DFT results

A Zn atom (bonded to 4 O; to 5 O without the defect; 2.65 Å from the defect) at an O vacancy holding one H (charge -1; as H on metal; the missing O was bonded to 2 In and 2 Zn; nearest metals Zn at 1.9 Å, In at 2.1 Å, Zn at 2.7 Å, In at 3.0 Å and Ga at 3.2 Å) in amorphous 1:1:2 indium-gallium-zinc oxide was studied in r²SCAN (remark: such values missed their lab check; a learned potential made the glass; metals trap two of the electrons, and in HSE06 such forms are almost never as stable as charge +1), where its ⁶⁷Zn C_Q equals 19.0 MHz and its asymmetry parameter of the nuclear quadrupole interaction equals 0.55.

Within r²SCAN, a Zn atom (bonded to 3 O and 1 H; to 5 O without the defect; 1.80 Å from the defect) at two interstitial H from a split H2 (charge 0; as one H on metal and a hydroxyl; the metals nearest to either H are Zn at 1.7 Å, Zn at 1.8 Å, Ga at 2.3 Å, Zn at 2.5 Å and In at 2.7 Å) in amorphous 1:3:6 indium-gallium-zinc oxide (remark: such values missed their lab check; a learned potential made the glass; the sign means little, as η is near 1) is found to have a ⁶⁷Zn C_Q of -26.0 MHz and an asymmetry parameter of the nuclear quadrupole interaction of 0.94.

A Zn atom (bonded to 4 O; 2.78 Å from the defect) at interstitial H (charge -1; as H on metal; nearest metals Zn at 1.7 Å, In at 1.8 Å, Zn at 2.8 Å, Ga at 3.1 Å and In at 3.2 Å) in amorphous 3:1:1 indium-gallium-zinc oxide was studied in HSE06 on r2SCAN geometries (remark: such values missed their lab check; a learned potential made the glass; usually not the lowest form at this charge), where its ⁶⁷Zn C_Q equals 34.4 MHz.

A Zn atom (bonded to 5 O at 1.98 to 2.39 Å) in amorphous In-Zn-O with In:Zn = 1:2 (defect-free, quenched sample 7) was studied in r2SCAN with semicore states (remark: such values missed their lab check; a learned potential made the glass), where its ⁶⁷Zn C_Q equals 36.5 MHz.

Within r²SCAN, a Zn atom (bonded to 3 O; to 4 O without the defect; 3.96 Å from the defect) at interstitial H (charge -1; as a hydroxyl; nearest metals Zn at 2.4 Å, Zn at 2.5 Å, Zn at 2.5 Å, Zn at 2.6 Å and Ga at 2.8 Å) in amorphous Ga-Zn-O with Ga:Zn = 1:5 (remark: such values missed their lab check; a learned potential made the glass; metals trap two of the electrons, and in HSE06 such forms are almost never as stable as charge +1; includes a lasting rearrangement of the glass) is found to have a ⁶⁷Zn C_Q of 48.7 MHz and an asymmetry parameter of the nuclear quadrupole interaction of 0.27.

Within HSE06 on r2SCAN geometries, a Zn atom (bonded to 4 O; 3.84 Å from the defect) at interstitial H (charge +1; as a hydroxyl; nearest metals Zn at 2.4 Å, Ga at 2.7 Å, Zn at 2.8 Å, Ga at 2.8 Å and Zn at 2.9 Å) in low-density non-crystalline InGaZnO₄ (mass density 5.53 g/cm³) (remark: such values missed their lab check; a learned potential made the glass; the sign means little, as η is near 1) is found to have a ⁶⁷Zn C_Q of -37.2 MHz.

A Zn atom (bonded to 5 O; to 4 O without the defect; 2.58 Å from the defect) at interstitial H (charge +1; as a hydroxyl; nearest metals Zn at 2.4 Å, Zn at 2.5 Å, Zn at 2.5 Å, Zn at 2.6 Å and Zn at 2.6 Å) in amorphous In-Zn oxide (In:Zn = 1:5) was studied in LAK on r2SCAN geometries (remark: such values missed their lab check; a learned potential made the glass; includes a lasting rearrangement of the glass), where its ⁶⁷Zn C_Q equals -14.0 MHz.

Within LAK on r2SCAN geometries, a Zn atom (bonded to 4 O; 2.48 Å from the defect) at interstitial H (charge -1; as H on metal; nearest metals Zn at 1.7 Å, In at 1.9 Å, Zn at 2.5 Å, Ga at 2.9 Å and In at 3.2 Å) in amorphous In-Ga-Zn oxide (In:Ga:Zn = 5:1:3) (remark: such values missed their lab check; a learned potential made the glass; usually not the lowest form at this charge) is found to have a ⁶⁷Zn C_Q of -24.0 MHz.

Within r2SCAN with semicore states, a Zn atom (bonded to 4 O at 1.95 to 2.04 Å) in amorphous In-Zn oxide (In:Zn = 1:3) (defect-free, quenched sample 7) (remark: such values missed their lab check; a learned potential made the glass) is found to have a ⁶⁷Zn C_Q of 18.7 MHz.

A Zn atom (bonded to 4 O; 3.56 Å from the defect) at interstitial H (charge +1; as a hydroxyl; nearest metals Ga at 2.4 Å, In at 2.5 Å, Ga at 2.5 Å, Ga at 2.8 Å and Ga at 3.0 Å) in amorphous 2:3:1 indium-gallium-zinc oxide was studied in LAK on r2SCAN geometries (remark: such values missed their lab check; a learned potential made the glass; includes a lasting rearrangement of the glass), where its ⁶⁷Zn C_Q equals 11.4 MHz.

Within r²SCAN, a Zn atom (bonded to 4 O; 2.43 Å from the defect) at an O vacancy holding one H (charge +1; as H on metal; the missing O was bonded to 1 Ga and 3 Zn; nearest metals Zn at 1.9 Å, Zn at 1.9 Å, Ga at 2.0 Å, Zn at 2.4 Å and Zn at 3.7 Å) in amorphous Ga-Zn-O with Ga:Zn = 1:1 (remark: such values missed their lab check; a learned potential made the glass) is found to have a ⁶⁷Zn C_Q of 42.3 MHz and an asymmetry parameter of the nuclear quadrupole interaction of 0.56.

Within LAK on r2SCAN geometries, a Zn atom (bonded to 4 O; 2.57 Å from the defect) at interstitial H (charge +1; as a hydroxyl; nearest metals Zn at 2.5 Å, Zn at 2.5 Å, Zn at 2.6 Å, In at 2.7 Å and In at 3.2 Å) in amorphous 2:1:3 indium-gallium-zinc oxide (remark: such values missed their lab check; a learned potential made the glass; includes a lasting rearrangement of the glass; the sign means little, as η is near 1) is found to have a ⁶⁷Zn C_Q of -23.3 MHz.